Within HSE06, BaIr2As2 (100) [I4/mmm] (film thickness 8.1 Å) (remark: doubtful: it includes the strain energy of another functional's geometry) is found to have a γ_surf of 0.81 J/m2.
Within r2SCAN, a lanthanum-on-yttrium substitution in Y2HfN3 [I4/mmm] (1/10 substitution) is found to have a substitution energy E_sub of 1.69 eV.
A germanium-on-aluminum substitution (next to 6 Ca and 3 Mg) in CaMgAl [P-62m] (1/9 substitution) was studied in r2SCAN (remark: doubtful: the k-mesh, or the interpolation on it, may be too coarse), where its cell parameter a equals 8.014 Å and its c lattice constant equals 4.080 Å.
Within HSE06, a neutral phosphorus monovacancy (site 3 of 3) in Al2B2P3Sb [R3m] (32-atom supercell, referenced to the pure elements) (remark: doubtful: it includes the strain energy of another functional's geometry) is found to have a ΔEf of 2.70 eV.
PtBiS (001) [P2_13] (film thickness 6.3 Å) was studied in r2SCAN, where its ionization energy equals 4.68 eV.
Within rev-vdW-DF2, a neutral selenium monovacancy (site 6 of 6) in Cd5Zn3Se6Te2 [R3m] (48-atom supercell, referenced to the pure elements) (remark: doubtful: it includes the strain energy of another functional's geometry) is found to have a ΔEf of 2.68 eV.
Within r2SCAN, an iron-on-nickel substitution (site 3 of 3) in Pt6Ni5Si [C2/m] (1/15 substitution) (remark: doubtful: the run may have ended in a false, metastable or unconverged electronic or spin state) is found to have a relative change in mean atomic volume of 0.877 %.
A neutral zinc monovacancy (site 1 of 7) in MgZn7O8 [Cm] (32-atom host supercell) was studied in r2SCAN, where its average outward movement of the atoms coordinating the defect site equals 0.177 Å and its largest displacement of a host atom equals 0.231 Å.
Within PBEsol, NaCdPS4 [I-4] is found to have an elastic stiffness c44 of -0.88 GPa.
TiNbMoCo [F-43m] was studied in WC, where its D(E) averaged from about 0.4 eV below to about 0.4 eV above EF equals 0.704 states/eV per atom.
B substituting for Si in orthorhombic Ba2SiO4 [Pnma] (1 in 4) was studied in r2SCAN, where its substitution energy E_sub equals 4.08 eV.
Ti3Ge (100) [Cmcm] (film thickness 9.0 Å) was studied in LDA, where its D(E) averaged from about 0.2 eV below to about 0.2 eV above EF equals 1.206 states/eV per atom.
Within HSE06+D3(BJ), HfTe2 [R-3m] is found to have a D(E) averaged from about 0.2 eV below to about 0.2 eV above EF of 0.100 states/eV per atom.
Mg2NiAg (110) [P4/mmm] (film thickness 15.2 Å) was studied in HSE06, where its work function Φ equals 3.93 eV.
Within HSE06, SrTcO3 (001) [C2/m] (film thickness 8.2 Å) is found to have an avg. NN distance rNN of 1.963 Å, a distance between the top and bottom atomic planes of the slab of 6.673 Å and a minimum nearest-neighbour distance of 1.726 Å.
The (100) surface of GeSi2 [I41/amd] (7.8 Å film, hydrogen-capped) was studied in HSE06, where its E_vac − E_CBM equals 3.17 eV.
Fr2TaCl6 [Fm-3m] was studied in r2SCAN-L, where its D(E) averaged from about 0.2 eV below to about 0.2 eV above EF equals 1.376 states/eV per atom.
Within r2SCAN, the (010) surface of CaYCuTe3 [P21/m] (6.3 Å film) is found to have a calculated energy gap of 0.51 eV.
Within PBEsol, HfGeN2O (010) [Cc] (film thickness 6.2 Å) (remark: doubtful: the cells may differ in a second way, such as a distortion that only some of them made, so their differences needn't come from the stated change) is found to have a γ_surf of 1.26 J/m2.
Li2ZnCdAs2 [P-4m2] was studied in PBEsol, where its cell parameter a equals 4.285 Å, its c lattice constant equals 6.067 Å, its density equals 5.090 g/cm^3, its avg. NN distance rNN equals 2.606 Å and its mean separation ⟨d⟩ between zinc and its 4 closest neighbors equals 2.565 Å.
Within LDA, GaP [P4_2/mnm] is found to have a calculated width of the largest electronic gap close to EF of 1.010 eV and a calculated energy gap between occupied and unoccupied states of 1.010 eV. Experiment gives GaP (phase not stated) a band gap of 2.26 eV (indirect, p-type).
In2Ga2Te3S3 [Cm] was studied in BEEF-vdW, where its strong-absorption onset (α = 10 μm⁻¹) equals 1.666 eV, its optical reflectivity at a wavelength of 589 nm equals 33.84 %, its n(589 nm) equals 3.529, its imaginary part of the refractive index at 589 nm equals 0.907 and its n(193 nm) equals 1.477.
Pt2Cu (001) [Pnma] (film thickness 4.1 Å) was studied in r2SCAN, where its γ_surf equals 1.91 J/m2.
Within HISS, the (11-20) surface of Sr3SSe2 [P-3m1] (10.8 Å film) is found to have an ionization energy of 4.83 eV.
Within SevenNet-l3i5 (machine-learned potential), Mn3Fe4 [I4mm] is found to have an E_form of -0.03 eV/atom.
L12 NbRu3 (311) (film thickness 4.6 Å) was studied in PBEsol, where its D(E) averaged from about 0.2 eV below to about 0.2 eV above EF equals 1.303 states/eV per atom.
Within PBEsol, Ni substituting for Al in HfFePdAl [I-4m2] (1 in 8) is found to have a substitution energy E_sub of 1.55 eV.
Within r2SCAN+rVV10, Sc4IrCoNi2 (11-20) [R-3m] (film thickness 4.4 Å) is found to have a γ_surf of 1.75 J/m2.
Within PBEsol, a gallium-on-silicon substitution (4-fold site) in PuIr2Si2 [P4/nmm] (doped with 25% gallium) (remark: not the ground state) is found to have a cell parameter a of 4.077 Å, a c lattice constant of 10.05 Å, an average bond length at the dopant site (4 nearest neighbors) of 2.467 Å and a relative change in mean atomic volume of 1.521 %.
Within PBEsol, an antimony-on-tellurium substitution (4-fold site) in AuInTe2 [P2_1] (1/16 substitution) is found to have a cell parameter a of 6.539 Å, a length of lattice vector b of 4.460 Å, a c lattice constant of 7.768 Å, an average bond length at the dopant site (4 nearest neighbors) of 2.804 Å and a relative change in mean atomic volume of -0.704 %.
Within r2SCAN+SOC, a scandium-on-strontium substitution in SrLaCu2As2 [P-3m1] (1/4 substitution) is found to have a D(E) averaged from about 0.4 eV below to about 0.4 eV above EF of 0.424 states/eV per atom.
Within HSE06, Zn2OSe (110) [I-42d] (film thickness 3.6 Å) is found to have an avg. NN distance rNN of 2.013 Å, a distance between the top and bottom atomic planes of the slab of 2.866 Å and a minimum nearest-neighbour distance of 1.889 Å.